Simulation summary

## BaSrCa2S8 (space group P2)
HSE results
V/N: 25.8 A^3/atom

## HfN<sub>4</sub>Nb<sub>3</sub> (space group Pmm2, orthorhombic)
r²SCAN results
λ: 0.492
electron mean free path λ (300 K): 4.166 nm

## CdPSbSi (space group I2<sub>1</sub>2<sub>1</sub>2<sub>1</sub>, orthorhombic)
WC results
hole effective mass (harmonic mean over directions): 0.168 m0

## LaPt<sub>4</sub>Zn (space group Cmmm, orthorhombic)
GGA-PBEsol results
Debye temperature Θ<sub>D</sub> from the average sound velocity: 257.8 K